crystal & symmetry & case & method & remark & result \\
\hline
SnMoO4 & Cmmm, No. 65 & +1% (001) biaxial strain & MACE-MPA-0 (machine-learned potential) & - & energy relative to the unstrained cell 1.698 meV/atom; mean in-plane stress, positive in tension 2.154 GPa \\
CuCrS2 & R3m, No. 160 & +2% biaxial strain in (0001), no Poisson relaxation & MACE-MPA-0 (machine-learned potential) & - & energy relative to the unstrained cell 8.134 meV/atom; mean in-plane stress, positive in tension 3.796 GPa \\
Sn2SSe & - & nanosheet, uniaxial strain of +3.2% in the sheet plane, transverse to the shortest primitive vector, no Poisson relaxation & PET-MAD-S 1.6 (machine-learned potential) & - & energy relative to the unstrained cell 2.018 meV/atom; uniaxial stress, positive in tension 0.755 N/m \\
Ge2Bi2Te5 & Cm, No. 8 & -2% uniaxial strain parallel to [010] & GGA-PBEsol & - & energy relative to the unstrained cell 5.263 meV/atom; uniaxial stress, positive in tension -2.698 GPa \\
Cd3B2Sn3C2 & P-6m2, No. 187 & +1.6% (0001) biaxial strain & SevenNet-l3i5 (machine-learned potential) & - & energy relative to the unstrained cell 4.222 meV/atom; mean in-plane stress, positive in tension 2.276 GPa \\
CoC2N2S2 & - & nanosheet, uniaxial strain of +6% in the sheet plane, transverse to the shortest primitive vector, no Poisson relaxation & MACE-MPA-0 (machine-learned potential) & - & energy relative to the unstrained cell 30.78 meV/atom; uniaxial stress, positive in tension 6.119 N/m \\
gamma-InSe & R3m & -3% uniaxial strain along [0001], other dimensions held & PBE+D3(BJ) & - & energy relative to the unstrained cell 3.363 meV/atom; uniaxial stress, positive in tension -1.321 GPa \\
CuCo5S8 & F-43m, No. 216 & +1% (111) biaxial strain & PET-OMat-S (machine-learned potential) & - & energy relative to the unstrained cell 1.005 meV/atom; mean in-plane stress, positive in tension 1.497 GPa \\
InGa4P4Sb & R3m & -0.5% uniaxial strain along [0001] & GGA-PBEsol & - & energy relative to the unstrained cell 0.261 meV/atom; uniaxial stress, positive in tension -0.658 GPa \\
CsCl-type RbCl & - & -0.5% (110) biaxial strain & GGA-PBE & - & energy relative to the unstrained cell 0.161 meV/atom; mean in-plane stress, positive in tension -0.162 GPa \\
Mg6CuSn & Amm2, No. 38 & +2% (001) biaxial strain & GGA-PBE & doubtful & energy relative to the unstrained cell 3.564 meV/atom \\
RuW2NbO8 & Cmmm & +1.5% uniaxial strain along [001] & PET-OMAD-S (machine-learned potential) & - & energy relative to the unstrained cell 2.099 meV/atom; uniaxial stress, positive in tension 3.850 GPa \\
Sn2WCrS8 & - & sheet, +1.5% biaxial strain in its plane & GGA-PBEsol & - & energy relative to the unstrained cell 2.563 meV/atom; mean in-plane stress, positive in tension 1.262 N/m \\
wurtzite InP & P63mc, No. 186 & -2% (0001) biaxial strain & WC & - & energy relative to the unstrained cell 9.133 meV/atom; mean in-plane stress, positive in tension -2.938 GPa \\
CuAu-ordered InGaSb2 & P-4m2, No. 115 & +2% uniaxial strain parallel to [110] & AM05 & - & energy relative to the unstrained cell 1.782 meV/atom; uniaxial stress, positive in tension 0.937 GPa \\
β-Si3N4 & P63/m, No. 176 & -2% (10-10) biaxial strain & PET-OMat-S+D3(BJ) (machine-learned potential) & - & energy relative to the unstrained cell 12.51 meV/atom; mean in-plane stress, positive in tension -9.836 GPa \\